Q: What does PET-OMAD-S (machine-learned potential) give for In₃AlN₄ (C2/m, No. 12) (+1% [001] uniaxial strain)?
A: The volume is 11.6 Å^3/atom.

Task: estimate the LDA result for Ga₄PAsSb₂ (P1, No. 1) (P1 chemical order, 58% hetero-pairs).
Answer: energy per atom referenced to the Cm-ordered phase with 46% unlike pairs -15.08 meV/atom

Q: What does PBEsol give for LuScO₃ (R3m, No. 160) (+3% [0001] uniaxial strain)?
A: The cell length a is 3.449 angstrom, the unit-cell parameter c is 18.89 angstrom, the calculated density is 6.855 g/cm³, the avg. NN distance rNN is 2.085 angstrom, the shortest O–X distance (X in the first shell) is 1.997 angstrom and the longest O bond length in the first coordination shell is 2.293 angstrom.

Q: What does PBE give for KAl₂TaO₆ (P4mm, No. 99) (remark: doubtful: the gap is so narrow that the bands may be inverted)?
A: The harmonic mean of the directional hole effective masses is 1.733 m_e.

Q: What does revPBE give for Zn4SSe2Te (P3m1) (+2.4% biaxial strain in the (0001) plane, other dimensions held)?
A: The effective mass of electrons is 0.11 m_e.

Task: estimate the PBE result for TiNiCuAl (P4mm, No. 99) (remark: doubtful).
Answer: DOS within ~0.2 eV of EF 0.784 states/eV per atom and Fermi-surface average of vF 3.681 10⁵ m/s

Task: estimate the rSCAN result for CdCoF₄ (Cmmm, No. 65) (FM state).
Answer: net magnetization 0.50 μB per atom

Q: What does LDA give for Ga₂AlAsSb₂ (P3m1, No. 156) ((0001) biaxial strain, ε∥ = +1.5%, ε⊥ = 0)?
A: The calculated band gap is 0.00 eV.